Formula, System, Method, Remark, Energy barrier relative to the adsorbed reactants [eV], E(TS) − E(separated reactants) [eV], Reverse barrier height measured from the adsorbed product state [eV], Overall ΔE‡ including the desorption step (greatest rise from any state to any that follows it) [eV]
(101) surface of α-cristobalite SiO2 with 4.9 Q³ silanols per nm², "reaction O-SnCl3* + NH3 → O-SnCl2(NH2)* + HCl (co-reactant's ligand exchange; following O-H* + SnCl4 → O-SnCl3* + HCl; the grafted Sn is bonded to one O of the surface), 1.63 nm² cell", RPBE//r2SCAN+rVV10, r2SCAN+rVV10 missed its lab check on barriers; a lower path may exist, 1.34, 0.37, 0.17, 1.34